compound & space group & case & method & D(E) averaged from about 0.4 eV below to about 0.4 eV above EF [states/eV per atom] & spin polarisation in the vicinity of the Fermi level [%] & total magnetization of the cell [μB] & maximum spin magnetic moment on a single atom [μB] \\
\hline
Ni8PdPtFe2 & P4/mmm, No. 123 & neutral nickel-on-platinum antisite defect (Ni_Pt), supercell of 48 atoms & DFT (r2SCAN) & 0.791 & -59.01 & 50.55 & 3.216 \\